Simulation summary

In the lab, GaN (P63mc) shows a band gap of 3.44 eV (hexagonal, 298 K). With HISS, we obtain for wurtzite GaN in P63mc a calculated band gap by HISS of 4.05 eV and a calculated excess of the least direct gap over the band gap by HISS of 0.00 eV.